compound & symmetry & system & theory & remark & computed minimum direct band gap [eV] & measured \\
\hline
SrPbSe2 & R-3m & (11-20) surface, 4.4 Å film & HSE06 & - & 3.060 & - \\
NaLiZnO2 & C2/m, No. 12 & (100) surface, 21.1-Å-thick slab & HISS & - & 4.197 & - \\
AgAlO2 & I-42d, No. 122 & (110) surface, 10.5-Å-thick slab & HSE06 & - & 2.597 & - \\
Cu2O3 & Fdd2, No. 43 & (110) surface, 14.9-Å-thick slab & LDA & doubtful: the gap is so narrow that the bands may be crossed or inverted & 0.032 & - \\
BaBi2O6 & P-31m, No. 162 & (11-20) surface, 8.4-Å-thick slab & HSE06 & - & 2.668 & bulk BaBi2O6 (PbSb2O6 type, P-31m): band gap = 1.93 eV \\
CaRhSb2 & R3m, No. 160 & (11-20) surface, 8.5-Å-thick slab & HSE06 & - & 0.509 & - \\
KBr3 & R-3m & - & r2SCAN & - & 2.574 & - \\
RbMo3Se3 & P6_3/m, No. 176 & (0001) surface, 4.5-Å-thick slab & HSE06 & - & 0.694 & - \\